Cs2TiBr5I (I4mm), +0.5% isotropic strain within the (110) plane; r²SCANh+SOC; calculated bandgap: 1.87 eV
Mg5InSi (P4/mmm); LDA (remark: doubtful: it includes the strain energy of another functional's geometry); formation enthalpy: -0.06 eV atom⁻¹
GeCdZn5Se7 (R3m); PBEsol; formation enthalpy: -0.53 eV atom⁻¹
SrFeN (P4/nmm); WC; D(E) averaged from about 0.2 eV below to about 0.2 eV above E_F: 0.298 states/eV per atom; degree of spin polarisation around E_F: -36.57 %; maximum site-projected spin moment: 2.272 μB